At the DFT (r2SCAN) level, rhombohedral Hg2Pb3S3Te2 (R3m) (remark: doubtful: the gap is so narrow that the bands may be inverted) shows a me* of 0.17 m_0.